compound & system & functional & remark & final-state energy, E_FS, with the bare neutral site and H2 in the gas phase as the energy zero [eV] \\
\hline
an O vacancy near the interface of amorphous HfO2 on amorphous InGaZnO4 & 1.1 Å into the amorphous HfO2 from interface 1, total charge 0, reaction: the O vacancy + H2 → 2 H on its cations & hybrid DFT (HSE06) & one path at one site in one model; may include a change elsewhere in the stack; not checked against measurements & -1.70 \\
a regular Hf-O bond near the interface of amorphous HfO2 on amorphous InGa3Zn2O8 & 3.0 Å into the amorphous HfO2 from interface 1, total charge 0, reaction: Hf-O + H2 → Hf-H + H-O & HISS & one path at one site in one model; the products have a lower arrangement; not checked against measurements & 1.34 \\